Simulation summary

Task: estimate the r²SCAN+rVV10//rev-vdW-DF2 result for an adlayer of cod on Ir(100) (1.19 nm² cell, cod: 1,5-cyclooctadiene) (remark: not checked against measurements; lies above a mixture of thinner and denser layers in rev-vdW-DF2).
Answer: average adsorption energy per adsorbate at a coverage of 2.5 nm⁻² (negative if bound) -2.54 eV